| formula | symmetry | case | theory | remark | result |
|---|---|---|---|---|---|
| transition state in the aqueous cleavage of the Zr-N bond of Zr(OH)3-NH2 (a cluster model of the oxidised surface of a nitride of Zr) by OH⁻ | - | 3 further explicit waters, etchant at 1 mol/L, hydrolysis; at this point: Zr-N breaks | B3LYP-D4/C-PCM | - | Zr(central)–N(leaving) bond length 3.063 Å; modulus of the imaginary frequency ωi 109 cm-1 |
| gaseous Zr(NMe2)(OH)3 | - | name: (dimethylamido)trihydroxozirconium | ωB97X-D3(BJ) | - | r(Zr-N) 2.030 Å; distance from central Zr to ligand O 1.950 Å; smallest angle subtended at zirconium by its nitrogen and oxygen neighbours 107 deg; θ_max(N–Zr–O) 110 deg; θ_min(O–Zr–O) 109 deg; widest O–Zr–O angle 115 deg |
| intermediate in the aqueous cleavage of the Zr-N bond of Zr(OH)3-NH2 (a cluster model of the oxidised surface of a nitride of Zr) by F⁻ | - | 3 further explicit waters, etchant at 1 mol/L, a path on which the metal first binds the new group; at this point: with the bond whole and a new group other than water on the metal | B3LYP-D4/C-PCM | - | Zr(central)–N(leaving) bond length 2.434 Å; zirconium–fluorine distance in the new bond 2.043 Å; angle of the new bond relative to the bond to the leaving group 80 deg |
| gaseous Zr(NEt2)(OMe)3 | - | - | PBE0-D3(BJ) | - | central-atom-to-ligand Zr-N distance 2.046 Å; shortest Zr-O distance, centre to ligand 1.922 Å; r_max(Zr–O), central atom to ligand 1.933 Å; intrinsic atomic orbital charge on the central Zr 1.54 e; central-atom Zr charge from Bader charge analysis 2.58 e |
| the third transition state in the aqueous cleavage of the Zr-N bond of Zr(OH)3-NH2 (a cluster model of the oxidised surface of a nitride of Zr) by H3PO4 | - | 3 further explicit waters, etchant at 1 mol/L, a path on which the metal first binds the new group; at this point: Zr-N breaks and H transfer | B3LYP-D4/C-PCM | - | Zr(central)–N(leaving) bond length 3.047 Å; modulus of the imaginary frequency ωi 159 cm-1 |
| copper | Fm3̄m, cubic | interstitial N paired with Zr substituting for Cu, supercell size: 108 sites | r2SCAN meta-GGA | - | distance between the zirconium and nitrogen atoms in the most energetically favorable arrangement found 1.99 Å |
| gaseous Zr(NEtMe)⁺ | - | triplet, rearranged, cation of: (ethylmethylamido)zirconium | ωB97X-D3(BJ) | - | r(Zr-N) 1.919 Å |
| intermediate in the aqueous cleavage of the Zr-N bond of Zr(OH)3-NHZr(OH)3 (a cluster model of the oxidised surface of a nitride of Zr) by F⁻ | - | 3 further explicit waters, etchant at 1 mol/L, a path on which the metal first binds the new group; at this point: with the bond whole and a new group other than water on the metal | B3LYP-D4/C-PCM | - | Zr(central)–N(leaving) bond length 2.287 Å; zirconium–fluorine distance in the new bond 2.043 Å; angle of the new bond relative to the bond to the leaving group 87 deg |
| transition state of the gas-phase reaction Zr(N(CH3)2)4 + SiH(NH2)3 → ZrH(N(CH3)2)3 + Si(NH2)3(N(CH3)2) | - | singlet path; second reactant: a molecular model of a hydride on nitride; surface modeled: silicon nitride | ωB97X-D3(BJ) | another of the model's groups binds in the highest saddle, which may lie too low | breaking Zr–N bond length 2.33 Å; order of the breaking zirconium-nitrogen bond from Mayer analysis 0.38; breaking Si–H bond length 1.61 Å; order of the breaking silicon-hydrogen bond from Mayer analysis 0.65; incipient Zr–H bond distance 2.14 Å; Zr–H Mayer bond order (forming bond) 0.29 |
| gaseous Zr(NEt2)⁻ | - | triplet, anion of: (diethylamido)zirconium | ωB97X-D3(BJ) | - | r(Zr-N) 2.081 Å |
| first intermediate in the aqueous cleavage of the Zr-N bond of Zr(OH)3-NHZr(OH)3 (a cluster model of the oxidised surface of a nitride of Zr) by H2O2 (keeping its O-O bond) | - | 3 further explicit waters, etchant at 1 mol/L, a path on which the metal first binds the new group; at this point: with the bond whole and a new group other than water on the metal | B3LYP-D4/C-PCM | - | Zr(central)–N(leaving) bond length 2.346 Å |
| gaseous Zr(NMe2)(OH)2 | - | name: (dimethylamido)dihydroxozirconium | ωB97X-D3(BJ) | - | r(Zr-N) 2.027 Å; distance from central Zr to ligand O 1.946 Å; N–Zr–O angle 115 deg; angle O-Zr-O 130 deg |